Simulation summary

Sb incorporated on the Se sublattice (site 2 of 4) in AgBSe2 [P1] (substituted fraction x = 1/16) was studied in GW (G0W0@r²SCAN), where its calculated widest gap near the Fermi level equals 0.903 eV and its calculated gap between filled and empty levels equals 0.903 eV.
Within r2SCAN, the (100) surface of Pd7SnGe2 [I4/mmm] (film 8.0 angstroms in thickness) is found to have a surface energy of 1.30 J/m2.
Within PBEsol, Ta4CrMn [Amm2] is found to have a density of states within about 0.4 eV of the Fermi level of 0.888 states/eV per atom and an energy of mixing from Cr5Mn and Ta5Mn in the Cmmm structure of -15.53 meV/atom.
Within r²SCANh, Bi substituting for As in CuGa3As2Te2 [P-4m2] (1 in 8) is found to have a calculated widest gap near the Fermi level of 0.696 eV and a calculated gap between filled and empty levels of 0.696 eV.
Cu substituting for Cd in Cd2OSe [I-42d] (1 in 16) was studied in r2SCAN, where its lattice constant a equals 5.608 Å, its lattice constant c equals 10.74 Å, its mean distance from the doped site to its 2 nearest neighbours equals 2.033 Å and its change in volume per atom equals -2.055 %.
Within PET-OMAD-S (machine-learned potential), the (010) surface of CdZn4Se2Te3 [Cm] (6.3 Å film) is found to have a surface energy of 0.34 J/m2.
Within r2SCAN, La substituting for Sr in SrPd2Ga5 [Immm] (1 in 4) is found to have a lattice constant a of 4.125 Å, a lattice constant b of 7.198 Å, a lattice constant c of 10.06 Å, a mean distance from the doped site to its 12 nearest neighbours of 3.352 Å and a change in volume per atom of -0.559 %.
Within SG4, the (001) surface of PtNiZn3 [C2/c] (film 6.4 angstroms in thickness) is found to have a density of states within about 0.2 eV of the Fermi level of 0.486 states/eV per atom.
A neutral Pt-on-Zn antisite defect in WPt6Zn [P4/mmm] (32-atom supercell, referenced to the pure elements) was studied in PBEsol, where its defect formation energy equals 1.56 eV.
Within PBEsol+DMFT, a (10-10) film of Y6MnSn2 (about 14 Å thick (on the ordered crystal's own axes), with Ge for the outermost Sn) is found to have a largest lasting moment of a d shell in the paramagnet of 1.406 μB, a largest instantaneous moment of a d shell of 2.608 μB and a mass enhancement of the quasiparticles of 1.267.
Within LDA, a neutral Cd vacancy (site 4 of 5) in Cd5ZnS6 [Pm] (24-atom cell) (remark: doubtful: the moment doesn't fit the electron count, so bands are partly filled on this k-mesh) is found to have a net spin moment of the cell of 0.559 μB and a largest spin moment on one atom of 0.089 μB.
Within PBEsol, RaSnF6 [R-3] is found to have a lattice constant a of 7.559 Å, a lattice constant c of 7.496 Å, a density of 6.160 g/cm³, a mean distance to the nearest neighbour of 2.092 Å and a shortest distance between two atoms of 1.983 Å.
Within LDA, Si substituting for Al (site 1 of 3) in Ag5Al3 [R3m] (1 in 12) (remark: doubtful: it includes the strain energy of another functional's geometry) is found to have a substitution energy of 0.44 eV.
Within r2SCAN, Lu incorporated on the U sublattice in USi3 (uranium trisilicide) [Pm-3m] (substituted fraction x = 1/8) is found to have a substitution energy of 0.48 eV.
Within r²SCAN+D3(BJ)+SOC, Mg2Y2Cu [Ibam] is found to have a density of states within about 0.2 eV of the Fermi level of 0.729 states/eV per atom.
Within TM, the (001) surface of Ru5AuGa6 [Immm] (film 19.1 angstroms in thickness) is found to have a density of states within about 0.2 eV of the Fermi level of 0.570 states/eV per atom.
Within HSE06, Ta2W [Cmcm] is found to have a calculated band gap of 0.00 eV.
Within PBEsol, a neutral La vacancy (site 2 of 3) in La6OsI10 [P-1] (34-atom cell, from the pure elements) is found to have a defect formation energy of 2.19 eV.
ScNiGa2 [Cmcm] was studied in PBEsol+DMFT, where its largest lasting moment of a d shell in the paramagnet equals 0.026 μB, its largest instantaneous moment of a d shell equals 0.998 μB and its mass enhancement of the quasiparticles equals 1.067.
Within r2SCAN, the (110) surface of HfTi2AlN [Cmcm] (6.0 Å film) is found to have a work function of 3.55 eV.
Within HSE03, SrMn2SiGe [Cmcm] is found to have a density of states within about 0.4 eV of the Fermi level of 0.312 states/eV per atom, a spin polarisation near the Fermi level of -3.30 % and a largest spin moment on one atom of 4.178 μB.
Co2Cu3Al2 [R3m] was studied in EAM (force field), where its shear modulus (Hill average) equals 30.29 GPa, its Young's modulus (Hill average) equals 81.14 GPa, its elastic constant C11 equals 131.6 GPa, its elastic constant C12 equals 60.96 GPa, its elastic constant C13 equals 50.01 GPa and its elastic constant C33 equals 177.2 GPa.
The (10-10) surface of ScZn2 [P63/mmc] (4.5 Å film) was studied in HSE06, where its density of states within about 0.2 eV of the Fermi level equals 0.548 states/eV per atom.
As measured, Ag (Fm-3m) has a work function of 4.3 eV (approximate). The (311) surface of fcc metallic silver (film 12.2 angstroms in thickness) was studied in r²SCAN+SOC, where its work function equals 4.14 eV.